{"formula": "HfZr₂", "sg": "Cmcm", "xc": "r2SCAN", "permittivity at 633 nm (ε1)": -1.1, "permittivity at 633 nm (ε2)": 30}
{"formula": "V2CuAl", "sg": "P21/m", "xc": "r2SCAN", "permittivity at 633 nm (ε1)": 4.9, "permittivity at 633 nm (ε2)": 24}
{"formula": "Rb₃Hg₄F₁₂", "sg": "Im-3", "xc": "r2SCAN", "permittivity at 633 nm (ε1)": 1.7, "permittivity at 633 nm (ε2)": 0.09}
{"formula": "TaAgAl₂", "sg": "P4/mmm", "xc": "r2SCAN", "permittivity at 633 nm (ε1)": 6.6, "permittivity at 633 nm (ε2)": 14}
{"formula": "CaZn₂Al₅", "sg": "Immm", "xc": "r2SCAN", "permittivity at 633 nm (ε1)": 3.2, "permittivity at 633 nm (ε2)": 44}
{"formula": "YMoSi", "sg": "Pnma", "xc": "r2SCAN", "permittivity at 633 nm (ε1)": 6.7, "permittivity at 633 nm (ε2)": 22}
{"formula": "Mn7ZnN2", "sg": "P4/mmm", "xc": "r2SCAN", "permittivity at 633 nm (ε1)": 5.3, "permittivity at 633 nm (ε2)": 20}
{"formula": "Pd₂Cu₂Ag₂Au", "sg": "C2/m", "xc": "r2SCAN", "permittivity at 633 nm (ε1)": -8.9, "permittivity at 633 nm (ε2)": 15}